Simulation summary

NaGdMgWO6 in P21 was studied in r²SCAN and HSE06 (remark: signs depend on the cell's orientation), where its piezoelectric strain tensor component d14 equals 0.1 pC/N, its piezoelectric strain tensor component d16 equals 4.7 pC/N, its piezoelectric strain tensor component d21 equals 1.3 pC/N, its piezoelectric strain tensor component d22 equals 1.4 pC/N, its piezoelectric strain tensor component d23 equals 1.2 pC/N and its piezoelectric strain tensor component d25 equals -1.6 pC/N.

Within r²SCAN+rVV10, monoclinic C6H10EuN3O11P2 in C2/c, monoclinic is found to have a root-mean-square displacement of Eu along one axis at 0 K of 0.035 Å, a root-mean-square displacement of C along one axis at 0 K of 0.062 Å, a root-mean-square displacement of P along one axis at 0 K of 0.047 Å, a root-mean-square displacement of O along one axis at 0 K of 0.072 Å, a root-mean-square displacement of N along one axis at 0 K of 0.060 Å and a root-mean-square displacement of H along one axis at 0 K of 0.139 Å.